{"compound": "bare W(110)", "system": "reaction HfCp(NMe2)3 → Hf(C5H5)(NMe2)2* + NMe2* (HfCp(NMe2)3 = (cyclopentadienyl)tris(dimethylamido)hafnium) at a full inhibitor layer of methanethiol (bound by MeSH → CH3S* + ½ H2; 8.1 per nm²), less one molecule per cell,, 1.48 nm² cell, gas at 10 Pa", "method": "transition-state theory on rev-vdW-DF2//r2SCAN+rVV10", "remark": "not checked against measurements; from a constrained structure, not a true saddle; its electronic state is in doubt; the final products' energy is unknown; the reference layer relaxed to a lower form; with estimated vibrations", "log10 of the net rate per site in s⁻¹, ignoring competing reactions (150 °C)": -59.5, "log10 of the net rate per site in s⁻¹, ignoring competing reactions (250 °C)": -49.5, "log10 of the net rate per site in s⁻¹, ignoring competing reactions (350 °C)": -42.7}
{"compound": "a-Si₃N₄ with an areal density of 4.3 per nm² for NH₂ and 4.3 per nm² for NH", "system": "reaction [C2H3O2]* + MoO2Br2 → Br* + [C2H3O2]MoO2Br at a full inhibitor layer of acetic acid (bound by AcOH + NH2* → C2H3O2* + NH3; 4.3 per nm²), surface cell area 1.16 nm², p = 10 Pa", "method": "transition-state theory on r2SCAN+rVV10", "remark": "not checked against measurements; from a constrained structure, not a true saddle; its edge-sharing tetrahedra may be unusually reactive; one patch of a glass that a learned potential made; the separated products may be too high; the slab has a lower form; with estimated vibrations", "log10 of the net rate per site in s⁻¹, ignoring competing reactions (250 °C)": -14.5, "log10 of the net rate per site in s⁻¹, ignoring competing reactions (400 °C)": -11.4, "log10 of the net rate per site in s⁻¹, ignoring competing reactions (550 °C)": -9.4}